Simulation summary

(0001)-oriented wurtzite-phase ZnO, surface-hydroxylated to 5.6 bridging OH groups/nm², surface Zn atom (bonded to 4 O, and to O of the adsorbate; 1.1 Å below the adsorbate-free surface's top heavy atom; one of 2 alike) beside the adsorbed product of the step OH* + EtOH → OEt* + H2O, surface coverage 0.92 nm⁻² by r²SCAN ΔSCF on r²SCAN+rVV10 geometries (remark: the slab has an unscreened polarization field; the slab's own field lowers the top's lines by roughly 0.2 eV against the substrate's; its calibration, in a metal, may not carry over; the product may have lower forms) => Zn 2p3/2 binding energy (referenced to the vacuum level of the adsorbate-free surface, calibrated to one measured line) 1024.48 eV